Calculated properties

Crystal; Space group; Case; Theory; Remark; Result
gas-phase reaction Sc(mmp)3 → Sc(mmp)2 + mmp; -; mmp: 1-methoxy-2-methyl-2-propoxo; PBE0-D3(BJ); not checked against measurements; "reaction enthalpy for bond cleavage at 298 K 516.8 kJ mol⁻¹; reaction entropy at a temperature of 298 K and a pressure of 1 bar 230 J/(mol K)"
Si(001)-(2×1) with SB steps having rebonded edges and H passivation away from the reaction site; -; reaction GeH3SiH3(g) → GeH2SiH3* + H* (dissociative adsorption) at two neighbouring rebonded atoms at a step's foot (bare Si and bare Si), 4.73 nm² supercell; transition-state theory on RPBE//r²SCAN+rVV10; r2SCAN+rVV10 missed its lab check on barriers; "log10 of the reaction rate per free site in s⁻¹ from the gas at 1 Torr and 400 °C 0.0; log10 of the reaction rate per free site in s⁻¹ from the gas at 1 Torr and 600 °C 0.3; log10 of the reaction rate per free site in s⁻¹ from the gas at 1 Torr and 800 °C 0.5; log10 of the reaction rate per free site in s⁻¹ from the gas at 1 Torr and 1000 °C 0.7"
reaction CH₂CHCCH₂* + O* → CH₂CHCCH* + OH* on the Mo(110) surface; -; -; RPBE//rev-vdW-DF2; not checked against measurements; reaction energy with each species adsorbed separately 0.42 eV
a-InGaZnO₄ (low density, 4.75 g/cc); -; "O atom (bonded to 1 In, 1 Ga and 1 Zn; 3.37 Å from the defect) at interstitial H (charge +1; as a hydroxyl; nearest metals Ga at 2.4 Å, In at 2.6 Å, Zn at 2.8 Å, Ga at 3.2 Å and Zn at 3.3 Å)"; r²SCAN; "not checked against measurements; a learned potential made the glass; without the cell's charged background, about 0.2 eV higher per unit of positive charge; with the core hole its sign may differ"; "initial-state O 1s core-level shift (CLS) from the mean O binding energy in the defect-free film 0.25 eV; initial-state chemical shift of the O 1s XPS binding energy from the same atom's defect-free value 0.07 eV"
reaction Ir(acac)3(g) + 57/2 O3(g) → Ir(s) + 9 CO2(g) + 6 CO(g) + 57/2 O2(g) + 21/2 H2O(g); -; acac: acetylacetonate; r²SCAN+rVV10//rev-vdW-DF2; this method missed its lab check, putting depositions too far uphill; "reaction energy from total electronic energies -102.21 eV; ΔG at 200 °C with each gas at 1 bar -119.80 eV; ΔG at 300 °C with each gas at 1 bar -123.44 eV; ΔG at 400 °C with each gas at 1 bar -127.01 eV"
hydroxylated bixbyite In₂O₃ (111) surface, bridging OH density 3.4 nm⁻², following replacement of 1.1 OH nm⁻² by F; -; 1.78 nm² supercell; r²SCAN+rVV10; from a provisional projection; "average ICOHP of the F-In bonds for added F coordinated to 2 In -2.85 eV; mean ICOBI per F–In bond, added F with 2 In neighbors 0.30"
polar orthorhombic (Pca21) ZrO2 with Sc on 3.12% of the cation sites and F on 1.56% of the anion sites; -; stress-free, one quasi-random Zr31ScO63F cell, single domain, axis 1 the long one and 3 along the polarization as counted from fluorite; HSE; not checked against measurements; "elastic constant C11 350 GPa; elastic constant C22 400 GPa; elastic constant C33 394 GPa; elastic constant C23 130 GPa; elastic constant C13 99 GPa; elastic constant C12 133 GPa"
interstitial N at the coincidence interface of C54 TiSi2(001) with Ru(0001); -; 0.79 nm²/solute atom, surface cells 1:3, twist θ = 29.9°, ε(Ru) = 2% and 1.4%, a < b < c; GGA-PBEsol; "not checked against measurements; an idealized interface, with no sites tried inside the Ru"; lowest segregation energy relative to an interstitial site in bulk TiSi₂ (negative = favored) -0.32 eV
CH₃Cl on Si/Ti-terminated Ti₅Si₃(0001); -; -; RPBE//rev-vdW-DF2; "the same calculation in rev-vdW-DF2 missed its lab check; the program warned about an electronic state; some starts fell apart, so it may be short-lived"; "adsorption energy E_ads (negative = bound) -0.20 eV; formation energy referenced to gas-phase CH₄, HCl and H₂ 0.74 eV"
adsorbed AlCl₃ on a bare monoclinic ZrO₂ (1̄11) surface; -; non-dissociative adsorption, θ = 0.75 nm⁻²; RPA@PBEsol//r²SCAN+rVV10; "not checked against measurements; counts from the monomer, though the vapour can be largely dimers; at best metastable, as a reacted form is lower in r2SCAN+rVV10"; adsorption energy (negative if bound) -3.28 eV
clean (0001) surface of cobalt; -; C atom (bonded to 3 H and S) of intact adsorbed MeSH, areal coverage of 1.19 per square nanometer; r²SCAN on r²SCAN+rVV10 geometries; at best metastable, as a reacted form is lower; "net Bader charge of the carbon atom in the ground state -0.14 e; final-state partial charge on C from Bader analysis, including the charge of the core hole -1.12 e; screening electrons gained by the adsorbate with the core hole (Bader count, which overstates charge transfer) 0.68"
Ag at the Σ13 (320)[001] STGB in fcc Cu; -; on a Cu site at a distance of 2.7 Å from the grain boundary plane, 1 solute atom per 0.69 nm² of boundary; r²SCAN; this method missed its lab check; solute binding energy relative to a substitutional site in bulk Cu, negative if bound -0.17 eV
amorphous Si₃N₄ surface with 4.3 NH₂ nm⁻² and 4.3 NH nm⁻²; -; reaction N-H* + MoO2Br2 → N-MoO2Br* + HBr, 1.16 nm² surface unit cell, gas-phase pressure of 10 Pa; transition-state theory on optB88-vdW//r²SCAN+rVV10; "r2SCAN+rVV10 missed its lab check on sticking probabilities; its edge-sharing tetrahedra may be unusually reactive; one patch of a glass that a learned potential made; the adsorbed by-product has given its proton to another atom; the slab has a lower form; with estimated vibrations"; "log10 of the net rate per site in s⁻¹ at 150 °C, ignoring competing reactions 1.7; log10 of the net rate per site in s⁻¹ at 250 °C, ignoring competing reactions 3.7; log10 of the net rate per site in s⁻¹ at 350 °C, ignoring competing reactions 3.5; log10 of the net rate per site in s⁻¹ at 450 °C, ignoring competing reactions 3.3"
rock salt Al0.67Sc0.33N with B on 2.08% of the cation sites; -; stress-free, one quasi-random Al31Sc16BN48 cell; r²SCAN; the same calculation in HSE06 missed its lab check; theoretical energy band gap (counting any defect levels) 1.88 eV
monoclinic HfO2(001) on amorphous SiO2; -; "O vacancy with added 2 H (charge 0; 0.3 Å into the amorphous SiO2 from the interface; nearest its centre are O at 1.8 Å, H at 2.0 Å and O at 2.2 Å) in a stack"; PBEsol on HSE06 geometries; "atoms' shifts narrowly missed their lab check; one small model of the interface; atoms move off their sites"; initial-state Si 2p binding energy shift due to the defect, for a single atom 5.1 Å from the defect centre -0.01 eV
aqueous oxidation of the Si-Si bond of SiF-Si at a corner of a ten-atom cage cut from silicon and capped with H, as on a (111) face (a cluster model of silicon) by H2O2; -; 1 M etchant, +3 explicit H2O, multi-step oxidation; PBE0-D3(BJ)/SMD//B3LYP-D4; this method missed its lab check; "Gibbs free energy of the reactant complex relative to the separated reactants at 25 °C 27.7 kJ mol⁻¹; Gibbs free energy of the intermediate (adduct) relative to the separated reactants at 25 °C 70.7 kJ mol⁻¹; G_rel of TS2 (Si–O formation, Si–Si and O–O scission, 2 × H transfer, 25 °C, zero at isolated reactants) 74.0 kJ mol⁻¹; product-complex free energy at 25 °C, referenced to the free reactants -452.2 kJ mol⁻¹"
superlattice built from repeated rutile TiO₂/SnO₂ (100) bilayers; -; alternating 1 and 3 cation layers, zero stress, space group P2, axes of the ideal rutile cell; DFT-LDA; "not checked against measurements; undoped rutile TiO2 comes out much too soft"; "site-averaged Ti polar displacement δa 0.000 Å; average polar shift of Ti in the b direction 0.000 Å; avg. Ti polar shift ∥ c 0.172 Å; formal-charge ionic polarization 8.1 μC cm⁻²"
indium zinc oxide (amorphous, 1 In per 1 Zn); -; "O atom (bonded to 3 In and 1 Zn; 3.29 Å from the defect) at an O vacancy (charge +2; the missing O was bonded to 1 In and 3 Zn; nearest metals Zn at 2.3 Å, Zn at 2.3 Å, Zn at 2.5 Å, In at 2.5 Å and Zn at 3.0 Å)"; r²SCAN; "not checked against measurements; a learned potential made the glass; without the cell's charged background, about 0.2 eV higher per unit of positive charge; with the core hole its sign may differ"; "initial-state O 1s core-level shift (CLS) from the mean O binding energy in the defect-free film 0.46 eV; initial-state chemical shift of the O 1s XPS binding energy from the same atom's defect-free value 0.29 eV"
3C-carborundum; F4̄3m; Y_{C} defect; DD-RSH-CAM; this method missed its lab check; "E(3+/4+) - E_VBM 0.39 eV; E_CBM - E(3+/4+) 2.06 eV; E(2+/3+) - E_VBM 1.24 eV; E_CBM - E(2+/3+) 1.21 eV"
amorphous In-Ga-Zn oxide (In:Ga:Zn = 1:1:2); -; "In atom (bonded to 5 O; 3.18 Å from the defect) at an O vacancy holding one H (charge +1; as H on metal; the missing O was bonded to 2 Ga and 1 Zn; nearest metals Ga at 1.7 Å, Ga at 1.9 Å, Zn at 2.0 Å, In at 3.2 Å and Zn at 3.4 Å)"; r²SCAN; "such values missed their lab check, which had only other elements; a learned potential made the glass"; "¹¹⁵In NMR quadrupolar coupling parameter C_Q -320 MHz; ηQ 0.47"
Si–N bond-breaking reaction between NH₃ and Si(NH₂)₂F-NHSiH₃ (silicon nitride in the cluster approximation) under aqueous conditions; -; extra explicit waters: 3, etchant: 1 M, mechanism: associative; r²SCAN-D4/SMD//B3LYP-D4; "this method missed its lab check; probably overstates the barrier, as another protonated group would leave first; ωB97M-V's Si-N barriers are far below those from measured etch rates"; "ΔG‡ at 25 °C (maximum rise in G from the reactants or any prior minimum) 91.0 kJ mol⁻¹; log10 of the per-bond transition state theory rate in s⁻¹ at 25 °C in 1 M etchant -3.1"
CrO + O⁻ channel of DEA to gaseous CrO₂; -; -; r²SCAN-D4//ωB97X-D3(BJ); "not checked against measurements; the double hybrid and the other functionals disagree"; thermochemical threshold at 0 K 3.95 eV
gas-phase ion-pair formation e⁻ + GeMe3(CH2Ph) → GeMe2(CH2Ph)⁺ + CH3⁻ + e⁻; -; -; r²SCAN-D4//ωB97X-D3(BJ); not checked against measurements; thermochemical threshold at 0 K 9.30 eV
Si-O bond breaking by NH₂O⁻(aq) in SiO₂ modeled as a Si(OH)₃-OSiH₃ cluster; -; extra explicit waters: 3, etchant: 1 M, mechanism: associative; ωB97M-V/SMD//B3LYP-D4; this method missed its lab check; "ΔG‡ at 25 °C (maximum rise in G from the reactants or any prior minimum) 56.0 kJ mol⁻¹; log10 of the per-bond transition state theory rate in s⁻¹ at 25 °C in 1 M etchant 3.0; decimal logarithm of the second-order Eyring rate coefficient per bond in dm³ mol⁻¹ s⁻¹ at 25 °C and infinite dilution 8.5"